Q: What does r²SCAN give for MgZnO2 (P63mc) (at 6 GPa)?
A: The mean atomic volume is 11.4 A^3/atom.